Relaxed structures from a DFT study of Mn substituting for Ni at the Σ11 (113)[1-10] symmetric tilt grain boundary in fluorite NiSi2

They can include metastable forms and reference structures, such as a clean host or a free molecule. Learned potentials proposed many of the starting structures, and made any amorphous part.

A slab (1 Mn, 41 Ni and 84 Si atoms, net moment 3.5 μB), relaxed in r2SCAN with the first 21 atoms held:
126
Lattice="5.7128 -6.3158 0 5.7128 6.3158 0 0 0 35.05" pbc="T T F"
Ni 3.911 -2.376 16.39
Ni 7.72 -2.376 16.39
Ni 5.816 3.94 16.39
Si 3.719 -0.104 16.989
Si 7.528 -0.104 16.989
Si 5.624 6.212 16.989
Si 3.239 -3.394 18.323
Si 7.047 -3.394 18.323
Si 5.179 -1.893 18.329
Si 8.988 -1.893 18.329
Ni 1.791 0.472 18.328
Ni 5.599 0.472 18.328
Ni 9.408 0.472 18.328
Si 5.143 2.922 18.323
Si 7.084 4.423 18.329
Si 3.718 -0.099 19.673
Si 7.527 -0.099 19.673
Si 5.623 6.217 19.673
Ni 3.9 -2.373 20.252
Ni 7.709 -2.373 20.252
Ni 5.804 3.943 20.252
Si 5.772 -2.777 6.5
Mn 9.567 -0.456 6.533
Si 3.847 3.349 6.476
Si 7.635 3.543 6.502
Ni 1.911 -0.469 6.923
Ni 5.784 -0.472 6.922
Si 9.556 1.996 7.026
Si 1.923 1.865 7.088
Si 5.759 1.861 7.091
Si 3.848 0.069 7.936
Si 5.733 -6.215 7.971
Si 7.679 0.098 7.965
Ni 5.738 -3.948 8.575
Ni 3.842 2.351 8.588
Ni 7.661 2.367 8.571
Si 1.945 -1.652 8.819
Si 5.748 -1.652 8.819
Si 9.561 -1.644 8.756
Si 3.843 -3.396 9.708
Si 7.651 -3.404 9.697
Si 5.748 2.91 9.697
Ni 3.847 -1.087 10.046
Ni 7.665 -1.089 10.033
Ni 5.743 5.225 10.034
Si 5.739 -5.139 10.492
Si 3.839 1.172 10.497
Si 7.653 1.177 10.491
Si 9.56 -0.554 11.234
Si 1.937 -0.548 11.232
Si 5.756 -0.549 11.231
Ni 1.927 1.725 11.745
Ni 5.746 1.724 11.745
Ni 9.55 1.725 11.75
Si 3.852 -2.285 12.037
Si 7.665 -2.286 12.03
Si 5.751 4.029 12.03
Si 5.74 -4.03 12.961
Si 3.837 2.283 12.954
Si 7.646 2.285 12.961
Ni 1.943 -1.723 13.209
Ni 5.759 -1.722 13.209
Ni 9.564 -1.726 13.215
Si 1.932 0.533 13.735
Si 5.745 0.534 13.734
Si 9.55 0.532 13.735
Si 3.848 -1.197 14.477
Si 7.657 -1.196 14.481
Si 5.751 5.119 14.481
Ni 5.735 -5.239 14.961
Ni 3.832 1.076 14.957
Ni 7.641 1.077 14.962
Si 5.788 -2.891 15.27
Si 3.883 3.423 15.273
Si 7.691 3.425 15.27
Si 1.907 1.608 16.233
Si 5.714 1.607 16.233
Si 9.524 1.608 16.234
Si 1.895 1.614 20.426
Si 5.703 1.614 20.426
Si 9.512 1.614 20.426
Si 5.775 -2.887 21.382
Si 3.87 3.428 21.382
Si 7.679 3.428 21.382
Ni 5.723 -5.226 21.699
Ni 3.818 1.089 21.699
Ni 7.627 1.09 21.699
Si 3.832 -1.188 22.164
Si 7.64 -1.187 22.164
Si 5.736 5.128 22.164
Si 1.921 0.549 22.939
Si 5.729 0.549 22.939
Si 9.538 0.549 22.939
Ni 1.929 -1.715 23.413
Ni 5.738 -1.715 23.413
Ni 9.546 -1.715 23.413
Si 5.726 -4.015 23.711
Si 3.821 2.301 23.711
Si 7.63 2.301 23.711
Si 3.833 -2.264 24.616
Si 7.642 -2.264 24.616
Si 5.737 4.052 24.616
Ni 1.917 1.76 24.918
Ni 5.726 1.76 24.918
Ni 9.534 1.76 24.918
Si 1.929 -0.529 25.398
Si 5.737 -0.529 25.398
Si 9.546 -0.529 25.398
Si 5.727 -5.103 26.184
Si 3.823 1.213 26.184
Si 7.632 1.213 26.184
Ni 3.833 -1.061 26.528
Ni 7.642 -1.061 26.527
Ni 5.737 5.255 26.527
Si 3.831 -3.352 27.044
Si 7.64 -3.352 27.044
Si 5.735 2.964 27.044
Si 1.924 -1.543 27.977
Si 5.733 -1.543 27.978
Si 9.541 -1.543 27.977
Ni 5.735 -3.906 28.074
Ni 3.83 2.41 28.074
Ni 7.639 2.41 28.074
Si 5.738 -6.202 28.562
Si 3.834 0.114 28.563
Si 7.643 0.114 28.562

A slab (1 Mn, 41 Ni and 84 Si atoms, net moment 3.5 μB), relaxed in r2SCAN with the first 21 atoms held:
126
Lattice="5.7128 -6.3158 0 5.7128 6.3158 0 0 0 35.05" pbc="T T F"
Ni 3.911 -2.376 16.39
Ni 7.72 -2.376 16.39
Ni 5.816 3.94 16.39
Si 3.719 -0.104 16.989
Si 7.528 -0.104 16.989
Si 5.624 6.212 16.989
Si 3.239 -3.394 18.323
Si 7.047 -3.394 18.323
Si 5.179 -1.893 18.329
Si 8.988 -1.893 18.329
Ni 1.791 0.472 18.328
Ni 5.599 0.472 18.328
Ni 9.408 0.472 18.328
Si 5.143 2.922 18.323
Si 7.084 4.423 18.329
Si 3.718 -0.099 19.673
Si 7.527 -0.099 19.673
Si 5.623 6.217 19.673
Ni 3.9 -2.373 20.252
Ni 7.709 -2.373 20.252
Ni 5.804 3.943 20.252
Si 5.75 -2.815 6.496
Si 3.846 3.5 6.496
Si 7.654 3.501 6.496
Ni 1.942 -0.483 6.909
Ni 5.751 -0.483 6.909
Ni 9.559 -0.483 6.909
Si 1.936 1.875 7.085
Si 5.745 1.875 7.085
Si 9.553 1.875 7.084
Si 5.751 -6.23 7.939
Si 3.847 0.086 7.939
Si 7.656 0.086 7.939
Ni 5.746 -3.958 8.576
Ni 3.842 2.358 8.576
Ni 7.65 2.358 8.576
Si 1.939 -1.661 8.811
Si 5.748 -1.66 8.811
Si 9.557 -1.66 8.811
Si 3.842 -3.406 9.695
Si 7.65 -3.406 9.695
Si 5.746 2.91 9.695
Ni 3.845 -1.09 10.037
Ni 7.654 -1.09 10.037
Ni 5.749 5.225 10.038
Si 5.742 -5.143 10.489
Si 3.838 1.173 10.489
Si 7.646 1.173 10.489
Si 1.94 -0.552 11.232
Si 5.749 -0.552 11.232
Si 9.558 -0.552 11.232
Ni 1.931 1.724 11.746
Ni 5.74 1.724 11.746
Ni 9.548 1.724 11.745
Si 3.85 -2.286 12.031
Si 7.659 -2.286 12.031
Si 5.754 4.03 12.031
Si 5.74 -4.032 12.957
Si 3.836 2.284 12.957
Si 7.644 2.284 12.957
Ni 1.946 -1.725 13.213
Ni 5.754 -1.725 13.213
Ni 9.563 -1.725 13.213
Si 1.932 0.533 13.733
Si 5.741 0.533 13.733
Si 9.549 0.533 13.733
Si 3.847 -1.197 14.479
Si 7.655 -1.197 14.479
Si 5.751 5.119 14.479
Ni 5.734 -5.24 14.96
Ni 3.83 1.076 14.96
Ni 7.639 1.076 14.96
Si 5.787 -2.892 15.27
Si 3.883 3.423 15.271
Si 7.692 3.423 15.27
Si 1.905 1.607 16.233
Si 5.714 1.607 16.232
Si 9.522 1.607 16.233
Si 1.896 1.613 20.424
Si 5.705 1.613 20.424
Si 9.513 1.613 20.427
Si 5.776 -2.888 21.381
Si 3.871 3.426 21.381
Si 7.678 3.427 21.38
Ni 5.727 -5.226 21.703
Ni 3.82 1.086 21.696
Ni 7.626 1.089 21.703
Si 3.832 -1.191 22.167
Si 7.641 -1.188 22.162
Si 5.735 5.128 22.162
Si 1.927 0.547 22.941
Si 5.726 0.546 22.941
Si 9.539 0.548 22.936
Ni 1.925 -1.718 23.415
Ni 5.743 -1.718 23.416
Ni 9.547 -1.716 23.413
Si 5.731 -4.015 23.711
Si 3.823 2.295 23.708
Si 7.628 2.301 23.711
Si 3.834 -2.268 24.61
Si 7.647 -2.261 24.617
Si 5.736 4.054 24.614
Ni 1.926 1.757 24.922
Ni 5.721 1.756 24.922
Ni 9.536 1.76 24.913
Si 1.926 -0.53 25.396
Si 5.742 -0.532 25.398
Si 9.545 -0.524 25.39
Si 5.727 -5.099 26.178
Si 3.826 1.23 26.243
Si 7.636 1.217 26.179
Ni 3.833 -1.065 26.511
Ni 7.651 -1.058 26.539
Ni 5.729 5.259 26.535
Si 3.831 -3.363 27.046
Si 7.654 -3.354 27.01
Si 5.724 2.966 27.006
Si 1.916 -1.554 27.98
Si 5.74 -1.557 27.978
Ni 5.761 -3.895 28.062
Si 9.544 -1.407 28.056
Ni 7.614 2.423 28.062
Mn 3.836 2.443 28.454
Si 5.754 -6.164 28.559
Si 3.832 -0.049 28.594
Si 7.625 0.155 28.559

A slab (1 Mn, 41 Ni and 84 Si atoms), relaxed in r2SCAN with the first 21 atoms held:
126
Lattice="5.7128 -6.3158 0 5.7128 6.3158 0 0 0 35.05" pbc="T T F"
Ni 3.911 -2.376 16.39
Ni 7.72 -2.376 16.39
Ni 5.816 3.94 16.39
Si 3.719 -0.104 16.989
Si 7.528 -0.104 16.989
Si 5.624 6.212 16.989
Si 3.239 -3.394 18.323
Si 7.047 -3.394 18.323
Si 5.179 -1.893 18.329
Si 8.988 -1.893 18.329
Ni 1.791 0.472 18.328
Ni 5.599 0.472 18.328
Ni 9.408 0.472 18.328
Si 5.143 2.922 18.323
Si 7.084 4.423 18.329
Si 3.718 -0.099 19.673
Si 7.527 -0.099 19.673
Si 5.623 6.217 19.673
Ni 3.9 -2.373 20.252
Ni 7.709 -2.373 20.252
Ni 5.804 3.943 20.252
Si 5.751 -2.817 6.496
Si 3.846 3.498 6.496
Si 7.654 3.499 6.496
Ni 1.942 -0.484 6.908
Ni 5.751 -0.484 6.908
Ni 9.559 -0.485 6.908
Si 1.937 1.872 7.083
Si 5.745 1.872 7.083
Si 9.554 1.872 7.083
Si 5.751 -6.232 7.938
Si 3.847 0.084 7.938
Si 7.656 0.084 7.938
Ni 5.747 -3.96 8.575
Ni 3.842 2.356 8.575
Ni 7.651 2.356 8.575
Si 1.94 -1.662 8.81
Si 5.748 -1.662 8.81
Si 9.557 -1.662 8.81
Si 3.842 -3.407 9.694
Si 7.651 -3.407 9.695
Si 5.747 2.909 9.695
Ni 3.845 -1.092 10.037
Ni 7.653 -1.091 10.037
Ni 5.749 5.224 10.037
Si 5.742 -5.144 10.488
Si 3.838 1.171 10.489
Si 7.646 1.171 10.489
Si 1.941 -0.553 11.231
Si 5.749 -0.553 11.232
Si 9.558 -0.553 11.231
Ni 1.931 1.722 11.746
Ni 5.739 1.722 11.746
Ni 9.548 1.722 11.745
Si 3.85 -2.288 12.03
Si 7.658 -2.287 12.03
Si 5.754 4.028 12.03
Si 5.74 -4.033 12.956
Si 3.835 2.283 12.957
Si 7.644 2.282 12.956
Ni 1.945 -1.727 13.212
Ni 5.754 -1.727 13.212
Ni 9.562 -1.726 13.212
Si 1.933 0.531 13.733
Si 5.741 0.531 13.733
Si 9.55 0.532 13.733
Si 3.846 -1.198 14.478
Si 7.654 -1.198 14.478
Si 5.75 5.117 14.478
Ni 5.735 -5.241 14.959
Ni 3.83 1.075 14.96
Ni 7.639 1.075 14.959
Si 5.787 -2.894 15.27
Si 3.883 3.422 15.27
Si 7.692 3.422 15.269
Si 1.905 1.608 16.232
Si 5.714 1.607 16.232
Si 9.523 1.607 16.231
Si 1.895 1.613 20.425
Si 5.713 1.615 20.426
Si 9.513 1.611 20.432
Si 5.775 -2.894 21.382
Si 3.87 3.431 21.394
Si 7.68 3.415 21.379
Ni 5.729 -5.235 21.701
Ni 3.825 1.082 21.668
Ni 7.628 1.075 21.711
Si 3.83 -1.189 22.162
Si 7.647 -1.204 22.183
Si 5.737 5.122 22.17
Si 1.94 0.531 22.928
Si 5.716 0.547 22.948
Si 9.546 0.55 22.948
Ni 1.941 -1.731 23.407
Ni 5.724 -1.717 23.401
Ni 9.554 -1.705 23.422
Si 5.743 -4.018 23.715
Si 3.82 2.253 23.674
Si 7.63 2.295 23.714
Si 7.558 -2.299 24.615
Si 3.84 -2.242 24.639
Si 5.797 4.053 24.598
Ni 1.921 1.689 24.878
Ni 5.729 1.739 24.927
Ni 9.544 1.792 24.916
Si 1.908 -0.558 25.421
Si 5.759 -0.542 25.41
Si 9.562 -0.447 25.389
Mn 3.815 3.421 25.766
Si 5.76 -5.114 26.182
Si 7.645 1.216 26.16
Ni 7.702 -1.061 26.536
Ni 3.842 -1.046 26.541
Si 3.742 1.245 26.464
Ni 5.669 5.208 26.581
Si 3.933 -3.394 27.103
Si 5.72 2.92 27.073
Si 8.142 -3.141 27.785
Si 5.769 -1.541 27.924
Ni 5.983 -3.853 28.009
Si 1.942 -1.537 27.969
Ni 7.628 2.461 28.023
Si 9.524 -1.257 28.151
Si 7.606 0.226 28.532
Si 5.865 -6.118 28.578
Si 3.87 0.002 28.656

A slab (42 Ni and 84 Si atoms), relaxed in r2SCAN with the first 21 atoms held:
126
Lattice="5.7128 -6.3158 0 5.7128 6.3158 0 0 0 35.05" pbc="T T F"
Ni 3.911 -2.376 16.39
Ni 7.72 -2.376 16.39
Ni 5.816 3.94 16.39
Si 3.719 -0.104 16.989
Si 7.528 -0.104 16.989
Si 5.624 6.212 16.989
Si 3.239 -3.394 18.323
Si 7.047 -3.394 18.323
Si 5.179 -1.893 18.329
Si 8.988 -1.893 18.329
Ni 1.791 0.472 18.328
Ni 5.599 0.472 18.328
Ni 9.408 0.472 18.328
Si 5.143 2.922 18.323
Si 7.084 4.423 18.329
Si 3.718 -0.099 19.673
Si 7.527 -0.099 19.673
Si 5.623 6.217 19.673
Ni 3.9 -2.373 20.252
Ni 7.709 -2.373 20.252
Ni 5.804 3.943 20.252
Si 5.752 -2.819 6.496
Si 3.848 3.497 6.497
Si 7.656 3.497 6.497
Ni 1.944 -0.486 6.908
Ni 5.752 -0.486 6.908
Ni 9.561 -0.486 6.908
Si 1.938 1.871 7.084
Si 5.746 1.871 7.084
Si 9.555 1.871 7.084
Si 5.753 -6.233 7.939
Si 3.849 0.083 7.938
Si 7.657 0.082 7.938
Ni 5.748 -3.962 8.575
Ni 3.843 2.354 8.576
Ni 7.652 2.354 8.576
Si 1.941 -1.664 8.81
Si 5.749 -1.664 8.81
Si 9.558 -1.664 8.81
Si 3.844 -3.409 9.694
Si 7.652 -3.409 9.695
Si 5.748 2.907 9.695
Ni 3.846 -1.093 10.037
Ni 7.655 -1.093 10.037
Ni 5.75 5.222 10.037
Si 5.743 -5.146 10.489
Si 3.839 1.169 10.489
Si 7.647 1.17 10.489
Si 1.942 -0.554 11.231
Si 5.75 -0.554 11.231
Si 9.559 -0.554 11.231
Ni 1.932 1.721 11.746
Ni 5.74 1.72 11.747
Ni 9.55 1.721 11.745
Si 3.851 -2.289 12.031
Si 7.66 -2.289 12.031
Si 5.755 4.027 12.031
Si 5.741 -4.034 12.956
Si 3.836 2.282 12.957
Si 7.646 2.282 12.956
Ni 1.946 -1.728 13.212
Ni 5.755 -1.727 13.213
Ni 9.564 -1.728 13.212
Si 1.933 0.53 13.733
Si 5.742 0.53 13.735
Si 9.551 0.53 13.732
Si 3.847 -1.198 14.478
Si 7.656 -1.198 14.478
Si 5.751 5.117 14.478
Ni 5.735 -5.242 14.959
Ni 3.831 1.075 14.96
Ni 7.641 1.075 14.959
Si 5.787 -2.894 15.271
Si 3.884 3.422 15.27
Si 7.692 3.422 15.27
Si 1.905 1.607 16.232
Si 5.715 1.607 16.232
Si 9.523 1.608 16.233
Si 1.891 1.613 20.421
Si 5.722 1.614 20.419
Si 9.519 1.615 20.437
Si 5.773 -2.893 21.376
Si 3.87 3.435 21.393
Si 7.681 3.423 21.382
Ni 3.827 1.087 21.647
Ni 5.738 -5.232 21.721
Ni 7.633 1.082 21.722
Si 3.822 -1.179 22.147
Si 7.651 -1.198 22.18
Si 5.74 5.123 22.175
Si 1.952 0.545 22.937
Si 5.713 0.564 22.946
Si 9.548 0.549 22.958
Ni 1.951 -1.711 23.412
Ni 5.706 -1.694 23.376
Ni 9.56 -1.721 23.439
Si 3.824 2.24 23.648
Si 5.75 -3.994 23.725
Si 7.634 2.309 23.719
Si 7.537 -2.259 24.584
Si 3.843 -2.225 24.637
Si 5.809 4.058 24.614
Ni 1.932 1.712 24.893
Ni 5.728 1.745 24.931
Ni 9.551 1.813 24.921
Si 1.925 -0.539 25.433
Si 5.75 -0.539 25.397
Si 9.568 -0.432 25.391
Ni 3.715 3.429 25.765
Si 5.767 -5.119 26.186
Si 7.655 1.23 26.169
Ni 7.672 -1.039 26.521
Ni 3.848 -1.041 26.554
Si 3.839 1.267 26.561
Ni 5.689 5.199 26.581
Si 3.923 -3.374 27.085
Si 5.741 2.891 27.079
Si 8.082 -3.241 27.745
Si 5.78 -1.549 27.926
Ni 5.93 -3.873 28.026
Si 1.965 -1.537 27.988
Si 9.514 -1.349 28.116
Ni 7.665 2.45 28.054
Si 7.624 0.198 28.541
Si 0.155 0.172 28.576
Si 3.9 -0.021 28.691

A slab (1 Mn, 41 Ni and 84 Si atoms), relaxed in r2SCAN with the first 21 atoms held:
126
Lattice="5.7128 -6.3158 0 5.7128 6.3158 0 0 0 35.05" pbc="T T F"
Ni 3.911 -2.376 16.39
Ni 7.72 -2.376 16.39
Ni 5.816 3.94 16.39
Si 3.719 -0.104 16.989
Si 7.528 -0.104 16.989
Si 5.624 6.212 16.989
Si 3.239 -3.394 18.323
Si 7.047 -3.394 18.323
Si 5.179 -1.893 18.329
Si 8.988 -1.893 18.329
Ni 1.791 0.472 18.328
Ni 5.599 0.472 18.328
Ni 9.408 0.472 18.328
Si 5.143 2.922 18.323
Si 7.084 4.423 18.329
Si 3.718 -0.099 19.673
Si 7.527 -0.099 19.673
Si 5.623 6.217 19.673
Ni 3.9 -2.373 20.252
Ni 7.709 -2.373 20.252
Ni 5.804 3.943 20.252
Si 3.886 3.413 6.439
Si 5.87 -2.712 6.48
Si 7.607 3.642 6.518
Si 3.826 -4.133 6.92
Ni 1.905 -0.405 6.959
Ni 5.99 -0.414 6.987
Si 1.952 1.905 7.103
Si 5.775 1.892 7.157
Si 8.135 0.311 7.294
Si 5.708 -6.241 7.922
Si 3.929 0.047 7.875
Ni 5.692 -3.97 8.528
Si 9.49 -1.616 8.57
Ni 3.844 2.369 8.577
Ni 7.696 2.393 8.556
Si 5.762 -1.656 8.823
Si 1.941 -1.632 8.832
Mn 9.534 0.588 9.306
Si 7.628 -3.424 9.68
Si 3.851 -3.31 9.688
Si 5.761 2.906 9.685
Ni 3.841 -1.044 10.038
Ni 5.735 5.206 10.032
Ni 7.648 -1.155 10.083
Si 5.801 -5.13 10.496
Si 3.837 1.204 10.486
Si 7.562 1.162 10.48
Si 1.929 -0.547 11.229
Si 5.754 -0.546 11.227
Si 9.547 -0.615 11.299
Ni 9.549 1.73 11.733
Ni 1.933 1.717 11.761
Ni 5.726 1.731 11.76
Si 3.851 -2.282 12.021
Si 7.669 -2.299 12.048
Si 5.738 4.034 12.028
Si 5.73 -4.032 12.949
Si 7.649 2.275 12.94
Si 3.831 2.282 12.966
Ni 1.943 -1.733 13.202
Ni 5.752 -1.727 13.212
Ni 9.565 -1.743 13.262
Si 1.929 0.522 13.735
Si 5.739 0.531 13.732
Si 9.548 0.53 13.718
Si 3.841 -1.202 14.474
Si 7.647 -1.198 14.483
Si 5.758 5.119 14.483
Ni 5.73 -5.237 14.956
Ni 3.825 1.07 14.96
Ni 7.641 1.077 14.955
Si 5.785 -2.893 15.271
Si 3.884 3.409 15.297
Si 7.692 3.422 15.264
Si 1.901 1.609 16.231
Si 5.714 1.607 16.228
Si 9.52 1.608 16.232
Si 1.894 1.614 20.427
Si 5.703 1.614 20.427
Si 9.511 1.613 20.427
Si 5.774 -2.889 21.383
Si 3.87 3.427 21.382
Si 7.678 3.427 21.383
Ni 5.723 -5.227 21.701
Ni 3.818 1.088 21.7
Ni 7.626 1.089 21.701
Si 3.831 -1.189 22.165
Si 7.64 -1.189 22.165
Si 5.736 5.127 22.165
Si 1.921 0.548 22.941
Si 5.728 0.548 22.941
Si 9.537 0.548 22.94
Ni 1.929 -1.717 23.415
Ni 5.738 -1.717 23.414
Ni 9.546 -1.717 23.414
Si 5.726 -4.016 23.713
Si 3.822 2.299 23.712
Si 7.63 2.299 23.712
Si 3.833 -2.266 24.617
Si 7.642 -2.266 24.617
Si 5.737 4.05 24.617
Ni 1.917 1.759 24.919
Ni 5.725 1.759 24.919
Ni 9.534 1.759 24.919
Si 1.93 -0.53 25.399
Si 5.738 -0.53 25.399
Si 9.547 -0.53 25.399
Si 5.727 -5.104 26.186
Si 3.823 1.211 26.186
Si 7.631 1.211 26.186
Ni 3.834 -1.063 26.529
Ni 7.642 -1.063 26.528
Ni 5.738 5.253 26.529
Si 3.831 -3.353 27.046
Si 7.64 -3.353 27.045
Si 5.735 2.962 27.046
Si 1.924 -1.545 27.979
Si 5.733 -1.545 27.979
Si 9.542 -1.545 27.979
Ni 5.735 -3.908 28.076
Ni 3.83 2.408 28.076
Ni 7.639 2.408 28.076
Si 5.738 -6.204 28.564
Si 3.834 0.112 28.564
Si 7.642 0.112 28.563

A slab (42 Ni and 84 Si atoms), relaxed in r2SCAN with the first 21 atoms held:
126
Lattice="5.7128 -6.3158 0 5.7128 6.3158 0 0 0 35.05" pbc="T T F"
Ni 3.911 -2.376 16.39
Ni 7.72 -2.376 16.39
Ni 5.816 3.94 16.39
Si 3.719 -0.104 16.989
Si 7.528 -0.104 16.989
Si 5.624 6.212 16.989
Si 3.239 -3.394 18.323
Si 7.047 -3.394 18.323
Si 5.179 -1.893 18.329
Si 8.988 -1.893 18.329
Ni 1.791 0.472 18.328
Ni 5.599 0.472 18.328
Ni 9.408 0.472 18.328
Si 5.143 2.922 18.323
Si 7.084 4.423 18.329
Si 3.718 -0.099 19.673
Si 7.527 -0.099 19.673
Si 5.623 6.217 19.673
Ni 3.9 -2.373 20.252
Ni 7.709 -2.373 20.252
Ni 5.804 3.943 20.252
Si 3.893 3.36 6.409
Si 5.847 -2.793 6.489
Si 7.623 3.554 6.516
Ni 1.936 -0.464 6.92
Ni 5.909 -0.477 6.959
Si 9.536 1.994 6.977
Si 1.954 1.861 7.097
Si 5.78 1.845 7.151
Si 8.04 0.124 7.372
Si 5.705 -6.291 7.847
Si 3.905 0.044 7.892
Si 9.556 -1.644 8.512
Ni 5.713 -4.001 8.559
Ni 3.844 2.346 8.561
Ni 7.664 2.381 8.583
Si 5.759 -1.684 8.818
Si 1.946 -1.647 8.82
Ni 9.476 0.602 9.276
Si 7.646 -3.418 9.673
Si 3.85 -3.308 9.696
Si 5.747 2.891 9.697
Ni 7.672 -1.127 10.031
Ni 3.846 -1.039 10.039
Ni 5.728 5.204 10.011
Si 5.805 -5.139 10.513
Si 3.841 1.206 10.491
Si 7.557 1.187 10.524
Si 1.925 -0.538 11.215
Si 5.77 -0.532 11.209
Si 9.555 -0.612 11.306
Ni 9.552 1.716 11.737
Ni 1.948 1.735 11.76
Ni 5.713 1.742 11.781
Si 3.852 -2.287 12.02
Si 7.681 -2.281 12.023
Si 5.735 4.042 12.021
Si 5.738 -4.028 12.948
Si 7.648 2.285 12.946
Si 3.828 2.281 12.986
Ni 1.94 -1.721 13.187
Ni 5.765 -1.72 13.187
Ni 9.566 -1.743 13.267
Si 1.936 0.531 13.736
Si 5.735 0.532 13.74
Si 9.55 0.528 13.725
Si 3.848 -1.201 14.469
Si 7.649 -1.197 14.483
Si 5.76 5.119 14.485
Ni 5.733 -5.236 14.95
Ni 3.826 1.065 14.975
Ni 7.643 1.078 14.95
Si 5.788 -2.888 15.263
Si 3.884 3.409 15.298
Si 7.691 3.428 15.262
Si 1.901 1.609 16.234
Si 5.717 1.608 16.231
Si 9.522 1.604 16.234
Si 1.895 1.614 20.427
Si 5.705 1.614 20.427
Si 9.513 1.613 20.427
Si 5.775 -2.889 21.381
Si 3.871 3.427 21.381
Si 7.679 3.427 21.382
Ni 5.724 -5.227 21.7
Ni 3.819 1.088 21.697
Ni 7.628 1.089 21.7
Si 3.832 -1.189 22.165
Si 7.64 -1.188 22.164
Si 5.737 5.127 22.165
Si 1.922 0.547 22.939
Si 5.73 0.547 22.939
Si 9.538 0.547 22.939
Ni 1.93 -1.717 23.414
Ni 5.738 -1.717 23.413
Ni 9.547 -1.717 23.412
Si 5.727 -4.016 23.712
Si 3.822 2.299 23.711
Si 7.631 2.299 23.712
Si 3.834 -2.266 24.616
Si 7.643 -2.267 24.615
Si 5.738 4.049 24.616
Ni 1.918 1.758 24.917
Ni 5.726 1.758 24.917
Ni 9.535 1.758 24.917
Si 1.93 -0.53 25.398
Si 5.738 -0.53 25.398
Si 9.547 -0.53 25.397
Si 5.728 -5.105 26.184
Si 3.824 1.211 26.184
Si 7.632 1.21 26.184
Ni 3.834 -1.063 26.527
Ni 7.643 -1.064 26.527
Ni 5.738 5.252 26.527
Si 3.832 -3.354 27.044
Si 7.641 -3.354 27.044
Si 5.736 2.962 27.044
Si 1.925 -1.546 27.978
Si 5.734 -1.546 27.977
Si 9.542 -1.546 27.978
Ni 5.736 -3.909 28.074
Ni 3.831 2.408 28.074
Ni 7.64 2.407 28.074
Si 5.74 -6.204 28.562
Si 3.835 0.112 28.562
Si 7.643 0.112 28.561
